First-principles data

a free-standing (101) slab of tetragonal (P42/nmc) Hf0.5Zr0.5O2 with 6 cation layers (hkl for a, b, c = 3.6, 3.6, 5.2 Å, Hf and Zr on alternating planes, no adsorbates, 1 Zn_Hf and 1 V_O in each 45 Å² surface cell, dopants in the first subsurface cation layer) was studied in r2SCAN on r2SCAN+rVV10 geometries (remark: the same calculation in r2SCAN+rVV10 missed its lab check; the doped film is only metastable; the doped film is only metastable with the dopants in the middle; includes a rearrangement of a face with the dopants in the middle), where its Zn dopant segregation energy from the center of the film (negative favors segregation) equals -0.985 eV per Zn.